{"formula": "gas-phase DEA channel Rh(CO) + e⁻ → Rh⁻ + CO", "xc": "CCSD(T)//ωB97X-D3(BJ)", "remark": "not checked against measurements; an atom's spin-orbit lowering may be too small", "reaction threshold energy from thermochemistry at 0 K [eV]": 1.00}
{"formula": "the gas-phase dissociative ionization e⁻ + SnCl3(OtBu) → SnCl2(OtBu)⁺ + Cl + 2 e⁻", "xc": "PBE0-D3(BJ)//ωB97X-D3(BJ)", "remark": "not checked against measurements", "reaction threshold energy from thermochemistry at 0 K [eV]": 11.52}
{"formula": "gas-phase ion-pair formation e⁻ + SiH3(CH2Ph) → SiH2(CH2Ph)⁺ (rearranged) + H⁻ + e⁻", "xc": "B2GP-PLYP-D3(BJ)//ωB97X-D3(BJ)", "remark": "not checked against measurements", "reaction threshold energy from thermochemistry at 0 K [eV]": 9.70}
{"formula": "gas-phase dissociative ionization e⁻ + Ge(vinyl)4 → Ge(vinyl)3 + C2H3⁺ + 2 e⁻", "xc": "PBE0-D3(BJ)//ωB97X-D3(BJ)", "remark": "not checked against measurements", "reaction threshold energy from thermochemistry at 0 K [eV]": 12.19}
{"formula": "gas-phase DEA pathway of Mn(CO)4 with Mn(CO)3⁻ as the ionic fragment and CO as the neutral fragment", "xc": "PBE0-D3(BJ)//ωB97X-D3(BJ)", "remark": "not checked against measurements; the double hybrid and the other functionals disagree; a ground state's spin is unsure", "reaction threshold energy from thermochemistry at 0 K [eV]": -0.07}
{"formula": "gas-phase ion-pair formation e⁻ + iPrOH → iPr⁺ + OH⁻ + e⁻", "case": "parent molecule: isopropanol", "xc": "B2GP-PLYP-D3(BJ)//ωB97X-D3(BJ)", "remark": "not checked against measurements", "reaction threshold energy from thermochemistry at 0 K [eV]": 9.51}
{"formula": "gas-phase dissociative ionization e⁻ + GaMe2(SiMe3) → GaMe(SiMe3)⁺ + CH3 + 2 e⁻", "xc": "ωB97M-V//ωB97X-D3(BJ)", "remark": "not checked against measurements", "reaction threshold energy from thermochemistry at 0 K [eV]": 8.53}
{"formula": "fragmentation of a free AsN molecule into the As⁻ anion and atomic nitrogen upon electron capture", "case": "parent molecule: arsenic mononitride", "xc": "r2SCAN-D4//ωB97X-D3(BJ)", "remark": "not checked against measurements", "reaction threshold energy from thermochemistry at 0 K [eV]": 3.76}
{"formula": "gas-phase dissociative electron attachment e⁻ + TeMeBr → TeBr + CH3⁻", "xc": "ωB97M-V//ωB97X-D3(BJ)", "remark": "not checked against measurements", "reaction threshold energy from thermochemistry at 0 K [eV]": 2.12}
{"formula": "gas-phase dissociative ionization e⁻ + VCl3(OEt) → VCl2(OEt)⁺ + Cl + 2 e⁻", "xc": "ωB97M-V//ωB97X-D3(BJ)", "remark": "not checked against measurements", "reaction threshold energy from thermochemistry at 0 K [eV]": 11.55}
{"formula": "dissociative electron attachment to gas-phase SnCl2(NH3) giving SnCl(NH3)⁻ (a weakly bound complex of fragments) + Cl", "xc": "B2GP-PLYP-D3(BJ)//ωB97X-D3(BJ)", "remark": "not checked against measurements", "reaction threshold energy from thermochemistry at 0 K [eV]": 3.27}
{"formula": "dissociative electron attachment to gas-phase VCl2 yielding VCl⁻ + Cl", "xc": "r2SCAN-D4//ωB97X-D3(BJ)", "remark": "not checked against measurements", "reaction threshold energy from thermochemistry at 0 K [eV]": 3.89}
{"formula": "gas-phase dissociative electron attachment e⁻ + SnCl2(OiPr) → SnCl2⁻ + OiPr", "xc": "r2SCAN-D4//ωB97X-D3(BJ)", "remark": "not checked against measurements", "reaction threshold energy from thermochemistry at 0 K [eV]": -0.21}
{"formula": "dissociative electron attachment to gas-phase ZnCl2(OH2) yielding Cl⁻ and ZnCl(OH2)", "xc": "r2SCAN-D4//ωB97X-D3(BJ)", "remark": "not checked against measurements", "reaction threshold energy from thermochemistry at 0 K [eV]": 0.95}
{"formula": "electron-induced breakup of a free Te(NH2) molecule into atomic tellurium, the NH2⁺ cation and 2 outgoing electrons", "xc": "B2GP-PLYP-D3(BJ)//ωB97X-D3(BJ)", "remark": "not checked against measurements", "reaction threshold energy from thermochemistry at 0 K [eV]": 13.27}
{"formula": "the gas-phase dissociative ionization e⁻ + HfCl4(SMe2) → HfCl4 + Me2S⁺ + 2 e⁻", "xc": "r2SCAN-D4//ωB97X-D3(BJ)", "remark": "not checked against measurements", "reaction threshold energy from thermochemistry at 0 K [eV]": 9.14}
{"formula": "the gas-phase dissociative electron attachment e⁻ + PH2Et → PH2 + C2H5⁻", "xc": "CCSD(T)//ωB97X-D3(BJ)", "remark": "not checked against measurements", "reaction threshold energy from thermochemistry at 0 K [eV]": 3.14}
{"formula": "gas-phase ion-pair formation e⁻ + NEt3 → NEt2⁺ (rearranged) + C2H5⁻ + e⁻", "case": "parent molecule: triethylamine", "xc": "r2SCAN-D4//ωB97X-D3(BJ)", "remark": "not checked against measurements", "reaction threshold energy from thermochemistry at 0 K [eV]": 8.40}
{"formula": "gas-phase dissociative ionization e⁻ + Ru(EtCp)(CO)2 → Ru(CO)2 + EtCp⁺ + 2 e⁻", "xc": "PBE0-D3(BJ)//ωB97X-D3(BJ)", "remark": "not checked against measurements; a ground state's spin is unsure", "reaction threshold energy from thermochemistry at 0 K [eV]": 11.88}
{"formula": "gas-phase ion-pair formation e⁻ + AlMe(OiPr) → AlMe⁺ + OiPr⁻ + e⁻", "xc": "r2SCAN-D4//ωB97X-D3(BJ)", "remark": "not checked against measurements", "reaction threshold energy from thermochemistry at 0 K [eV]": 9.44}
{"formula": "dissociative electron ionisation of an isolated YBr3 molecule giving neutral YBr2, Br⁺ and 2 outgoing electrons", "xc": "ωB97M-V//ωB97X-D3(BJ)", "remark": "not checked against measurements", "reaction threshold energy from thermochemistry at 0 K [eV]": 16.33}
{"formula": "gas-phase dissociative ionization e⁻ + BMe(OEt) → B(OEt)⁺ + CH3 + 2 e⁻", "xc": "CCSD(T)//ωB97X-D3(BJ)", "remark": "not checked against measurements", "reaction threshold energy from thermochemistry at 0 K [eV]": 11.11}
{"formula": "dissociative electron attachment to gas-phase OCH2CF3 yielding O⁻ and CF3CH2", "case": "parent molecule: 2,2,2-trifluoroethoxyl radical", "xc": "r2SCAN-D4//ωB97X-D3(BJ)", "remark": "not checked against measurements", "reaction threshold energy from thermochemistry at 0 K [eV]": 2.42}
{"formula": "gas-phase DEA pathway of NbCl5(AsH3) with NbCl5⁻ as the ionic fragment and AsH3 as the neutral fragment", "xc": "ωB97M-V//ωB97X-D3(BJ)", "remark": "not checked against measurements; far from the other functionals", "reaction threshold energy from thermochemistry at 0 K [eV]": -3.01}